{"compound": "Rb6GaAlO6", "space_group": "Cm", "system": "-1.2% biaxial strain in the (001) plane", "method": "HSE06@PBE", "calculated band-gap energy [eV]": 4.04}